Simulation summary

Zn3In2Te6 in R3 was studied in HSE06+D3, where its E_form equals -0.45 eV/atom.
Mg2Ru(CN)6 in P-31m was studied in r²SCAN+rVV10, where its E_form equals -0.26 eV/atom.